With r2SCAN+rVV10, we obtain for 1T-iridium ditelluride (remark: doubtful: it includes the strain energy of another functional's geometry) a ΔE relative to the pyrite structure of -35.81 meV/atom.